Calculated properties

copper in Fm-3m, Al impurity on the (100) surface, surface: vicinal (9 -1 1), unreconstructed, step direction: [011], terrace width: 11.4 Å, coverage: 1 Al per 7.6 Å of step, site: step-attached adatom | DFT (PBEsol) (remark: converged only to about 0.04 eV) | work function change relative to the clean surface: -0.13 eV